* Cd2STe (P-4m2): DFT (LDA) calculated energy band gap 0.36 eV
* trigonal Sn6Cu5Au (P-3m1), 4 GPa: optB88-vdW calculated energy band gap 0.00 eV
* trigonal MoWN2 (P-3m1), +2% biaxial strain parallel to (0001): DFT-PBE calculated energy band gap 0.00 eV
* CoWP (Pnma), +1.2% biaxial strain in the (001) plane: DFT-PBE calculated energy band gap 0.00 eV